formula & space group & method & elastic shear modulus [GPa] & Young's modulus of elasticity [GPa] \\
\hline
Cd$_{2}$ScIn$_{5}$O$_{10}$F$_{2}$ & I2$_{1}$2$_{1}$2$_{1}$ & r2SCAN+rVV10 & 53 & 142 \\
MoB$_{2}$O$_{6}$ & P$\bar{1}$ & r2SCAN & 25 & 61 \\
W2TeSe3 & P3m1 & r2SCAN+rVV10 & 37 & 89 \\
NaCl-type ThS & - & r2SCAN+rVV10 & 42 & 114 \\